{"formula": "SrAuP", "sg": "P63/mmc", "case": "(11-20) surface, 8.6 Å film", "xc": "LAK", "CBM depth below vacuum [eV]": 3.00}
{"formula": "W4Mo4Cr", "sg": "Fmmm", "xc": "vdW-DF2", "theoretical band gap [eV]": 0.00}